Within ωB97M-V//ωB97X-D3(BJ), dissociative electron attachment to gas-phase CF3I yielding CF2I⁻ + F (remark: not checked against measurements) is found to have a thermochemical threshold at 0 K of 2.62 eV.